Simulation summary

Formula  System  Theory  Remark  O K-edge onset energy (σ = 0.25 Mb) [eV]  Intensity-weighted mean energy of the O K-edge absorption (528–548 eV) [eV]  X-ray absorption peak energy E_p (O K edge, 1st of 5 peaks) [eV]  O K-edge absorption peak energy (2nd of 5 peaks) [eV]  O K-edge XAS peak energy E_peak (3rd of 5) [eV]  X-ray absorption peak energy E_p (O K edge, 4th of 5 peaks) [eV]
InGaZnO4 in the amorphous state  O atom (neighbours Ga at 1.81 Å (which has 4 O), Zn at 1.96 Å (4 O), Zn at 1.96 Å (4 O); 2.81 Å from the defect) at an O vacancy (charge 0; the missing O was bonded to 1 In, 1 Ga and 2 Zn; nearest metals In at 1.7 Å, Ga at 1.7 Å, Zn at 2.4 Å, Zn at 2.8 Å and In at 3.6 Å), 1 eV broadening, energy scale calibrated to ZnO's measured peak  LAK with a full core hole on r2SCAN geometries  such values missed their lab check; a learned potential made the glass  531.68  538.74  532.9  535.2  538.7  540.5